Simulation summary

Compound, Symmetry, Method, Result
Ni2CoLa, R-3m, DFT-r2SCAN, number of electrons in occupied 5d states per La atom 2.3; band center ε_5d − EF of occupied La states -2.49 eV; number of electrons in occupied 4f states per La atom 0.2; band center ε_4f − EF of occupied La states -1.94 eV; number of electrons in occupied 3d states per Co atom 7.6; band center ε_3d − EF of occupied Co states -2.95 eV
CuPd2Sr2, C2/c, DFT-r2SCAN, number of electrons in occupied 4d states per Pd atom 9.6; band center ε_4d − EF of occupied Pd states -2.87 eV; number of electrons in occupied 3d states per Cu atom 9.8; band center ε_3d − EF of occupied Cu states -2.50 eV
FeHfSb, F-43m, DFT-r2SCAN, number of electrons in occupied 5p states per Sb atom 3.7; band center ε_5p − EF of occupied Sb states -3.98 eV
C9H18N4O5, P2_1, r2SCAN+rVV10, "number of electrons in occupied 2p states per C atom 2.6; carbon 2p band centre (filled states only, valence band top at zero) -5.50 eV; number of electrons in occupied 1s states per H atom 0.6; hydrogen 1s band centre (filled states only, valence band top at zero) -6.51 eV; number of electrons in occupied 2p states per O atom 4.8; oxygen 2p band centre (filled states only, valence band top at zero) -3.84 eV"
YMg2Al2, I4/mmm, DFT-r2SCAN, number of electrons in occupied 4d states per Y atom 2.1; band center ε_4d − EF of occupied Y states -1.73 eV; number of electrons in occupied 3p states per Al atom 3.0; band center ε_3p − EF of occupied Al states -2.20 eV
AuPdScY, F-43m, DFT-r2SCAN, number of electrons in occupied 4d states per Y atom 2.2; band center ε_4d − EF of occupied Y states -2.66 eV; number of electrons in occupied 3d states per Sc atom 1.7; band center ε_3d − EF of occupied Sc states -2.18 eV; number of electrons in occupied 4d states per Pd atom 9.3; band center ε_4d − EF of occupied Pd states -3.29 eV
RhNaGeO4, Imma, DFT-r2SCAN, "number of electrons in occupied 4d states per Rh atom 7.3; rhodium 4d band centre (filled states only, valence band top at zero) -1.92 eV; number of electrons in occupied 4s states per Ge atom 0.7; germanium 4s band centre (filled states only, valence band top at zero) -8.25 eV; number of electrons in occupied 4p states per Ge atom 0.9; germanium 4p band centre (filled states only, valence band top at zero) -5.75 eV"
LuCs2P2S7, C2, r2SCAN+rVV10, "number of electrons in occupied 5p states per Cs atom 6.0; cesium 5p band centre (filled states only, valence band top at zero) -7.42 eV; number of electrons in occupied 5d states per Lu atom 1.8; number of electrons in occupied 4f states per Lu atom 14; lutetium 4f band centre (filled states only, valence band top at zero) -4.17 eV; number of electrons in occupied 3p states per P atom 2.9"
PdTe4, Pmna, r2SCAN+rVV10, number of electrons in occupied 4d states per Pd atom 9.1; band center ε_4d − EF of occupied Pd states -4.04 eV; number of electrons in occupied 5s states per Te atom 1.9; band center ε_5s − EF of occupied Te states -11.43 eV; number of electrons in occupied 5p states per Te atom 4.1; band center ε_5p − EF of occupied Te states -3.13 eV
Al2Pt2Ni2MnTi, P-4m2, DFT-r2SCAN, number of electrons in occupied 3d states per Ti atom 2.9; band center ε_3d − EF of occupied Ti states -2.84 eV; number of electrons in occupied 3d states per Mn atom 5.5; band center ε_3d − EF of occupied Mn states -3.21 eV; number of electrons in occupied 3d states per Ni atom 8.9; band center ε_3d − EF of occupied Ni states -2.16 eV
AgPd3La3, C2/m, DFT-r2SCAN, number of electrons in occupied 5d states per La atom 2.1; band center ε_5d − EF of occupied La states -2.12 eV; number of electrons in occupied 4f states per La atom 0.2; band center ε_4f − EF of occupied La states -2.24 eV; number of electrons in occupied 4d states per Pd atom 9.3; band center ε_4d − EF of occupied Pd states -3.27 eV
La2Au3ZnSi4, P-4m2, DFT-r2SCAN, number of electrons in occupied 5d states per La atom 2.3; band center ε_5d − EF of occupied La states -3.02 eV; number of electrons in occupied 4f states per La atom 0.2; band center ε_4f − EF of occupied La states -1.99 eV; number of electrons in occupied 5d states per Au atom 9.5; band center ε_5d − EF of occupied Au states -6.01 eV
SrAu4Zn6, P-6m2, DFT-r2SCAN, number of electrons in occupied 5d states per Au atom 9.8; band center ε_5d − EF of occupied Au states -5.02 eV; number of electrons in occupied 3d states per Zn atom 10; band center ε_3d − EF of occupied Zn states -7.57 eV
AuAg2SbS4, Pmn2_1, DFT-r2SCAN, "number of electrons in occupied 5p states per Sb atom 2.5; number of electrons in occupied 3p states per S atom 4.7; sulfur 3p band centre (filled states only, valence band top at zero) -3.18 eV"
ZnCuAgGeTe4, I-4, r2SCAN+rVV10, number of electrons in occupied 4d states per Ag atom 9.9; band center ε_4d − EF of occupied Ag states -4.37 eV; number of electrons in occupied 3d states per Cu atom 9.8; band center ε_3d − EF of occupied Cu states -2.51 eV; number of electrons in occupied 3d states per Zn atom 10; band center ε_3d − EF of occupied Zn states -7.54 eV
UTlCsCl6, P-31c, r2SCAN+U, "number of electrons in occupied 5f states per U atom 2.7; uranium 5f band centre (filled states only, valence band top at zero) -0.79 eV; number of electrons in occupied 3p states per Cl atom 5.4; chlorine 3p band centre (filled states only, valence band top at zero) -2.38 eV"
C11H8IN3O2, P-1, r2SCAN+rVV10, "number of electrons in occupied 2p states per N atom 3.4; nitrogen 2p band centre (filled states only, valence band top at zero) -4.31 eV; number of electrons in occupied 5p states per I atom 4.9; iodine 5p band centre (filled states only, valence band top at zero) -1.49 eV"
Rh4TiMg2Ge, P4/mmm, DFT-r2SCAN, number of electrons in occupied 4p states per Ge atom 3.0; band center ε_4p − EF of occupied Ge states -4.67 eV
Cr2Th2C3, C2/m, DFT-r2SCAN, number of electrons in occupied 6d states per Th atom 2.6; number of electrons in occupied 5f states per Th atom 0.6; band center ε_5f − EF of occupied Th states -2.00 eV; number of electrons in occupied 3d states per Cr atom 4.9; band center ε_3d − EF of occupied Cr states -2.25 eV; number of electrons in occupied 2p states per C atom 3.1
Ta3Zr3N, Fd-3m, DFT-r2SCAN, number of electrons in occupied 4d states per Zr atom 2.9; band center ε_4d − EF of occupied Zr states -1.80 eV; number of electrons in occupied 5d states per Ta atom 4.1; band center ε_5d − EF of occupied Ta states -1.63 eV; number of electrons in occupied 2p states per N atom 4.1; band center ε_2p − EF of occupied N states -4.09 eV
C19H17BrO2, P21, r2SCAN+rVV10, "number of electrons in occupied 2p states per C atom 2.8; carbon 2p band centre (filled states only, valence band top at zero) -4.35 eV; number of electrons in occupied 1s states per H atom 0.7; hydrogen 1s band centre (filled states only, valence band top at zero) -4.95 eV; number of electrons in occupied 2p states per O atom 4.5; oxygen 2p band centre (filled states only, valence band top at zero) -3.57 eV"
KAuZrTe3, P21/m, r2SCAN+rVV10, "number of electrons in occupied 5s states per Te atom 1.8; tellurium 5s band centre (filled states only, valence band top at zero) -11.47 eV; number of electrons in occupied 5p states per Te atom 4.6; tellurium 5p band centre (filled states only, valence band top at zero) -2.88 eV"
Hf2Ba3O5S2, I4/mmm, DFT-r2SCAN, "number of electrons in occupied 5p states per Ba atom 5.9; barium 5p band centre (filled states only, valence band top at zero) -11.32 eV; number of electrons in occupied 5d states per Hf atom 1.9; hafnium 5d band centre (filled states only, valence band top at zero) -3.54 eV; number of electrons in occupied 2p states per O atom 5.1; oxygen 2p band centre (filled states only, valence band top at zero) -2.82 eV"
PdMg3Ca2, R-3m, DFT-r2SCAN, number of electrons in occupied 4d states per Pd atom 9.7; band center ε_4d − EF of occupied Pd states -2.67 eV
Ti6Mn5Ga, Immm, DFT-r2SCAN, number of electrons in occupied 4p states per Ga atom 2.8; band center ε_4p − EF of occupied Ga states -2.74 eV
Bi3Pd12Ni, P4/mmm, DFT-r2SCAN, number of electrons in occupied 6p states per Bi atom 2.9; band center ε_6p − EF of occupied Bi states -4.64 eV
VMg2BiO6, Pnma, DFT-r2SCAN, "number of electrons in occupied 2p states per O atom 5.1; oxygen 2p band centre (filled states only, valence band top at zero) -2.09 eV"
Cr3CoP4, Pm, DFT-r2SCAN, number of electrons in occupied 3d states per Cr atom 5.1; band center ε_3d − EF of occupied Cr states -2.67 eV; number of electrons in occupied 3d states per Co atom 7.9; band center ε_3d − EF of occupied Co states -2.48 eV; number of electrons in occupied 3p states per P atom 3.7; band center ε_3p − EF of occupied P states -4.42 eV
RuNiSbO6, P-31c, r2SCAN+U, "number of electrons in occupied 3d states per Ni atom 8.2; nickel 3d band centre (filled states only, valence band top at zero) -3.07 eV; number of electrons in occupied 4d states per Ru atom 5.6; ruthenium 4d band centre (filled states only, valence band top at zero) -4.12 eV; number of electrons in occupied 5s states per Sb atom 0.7; antimony 5s band centre (filled states only, valence band top at zero) -8.28 eV"
CrLa2CaO6, P-1, r2SCAN+U, "number of electrons in occupied 2p states per O atom 4.9; oxygen 2p band centre (filled states only, valence band top at zero) -2.33 eV"
Mg4NiIn, Immm, DFT-r2SCAN, number of electrons in occupied 3d states per Ni atom 9.1; band center ε_3d − EF of occupied Ni states -1.82 eV; number of electrons in occupied 5s states per In atom 1.7; band center ε_5s − EF of occupied In states -5.71 eV; number of electrons in occupied 5p states per In atom 3.7; band center ε_5p − EF of occupied In states -2.38 eV
AuLaSi3, I4mm, DFT-r2SCAN, number of electrons in occupied 3p states per Si atom 2.8; band center ε_3p − EF of occupied Si states -4.33 eV